First-principles data

(2×1)-reconstructed Si(100) surface with each dimer atom capped by a single H, band of the Si-H stretch of SiH bonded to three Si (2 modes per cell) at the reacting site before the step Si-H* + SiMe3Cl → Si-SiMe3* + HCl, cell area 1.2 nm² / rev-vdW-DF2 (remark: not checked against measurements) / infrared intensity per cell for polarization perpendicular to the surface: 34 km/mol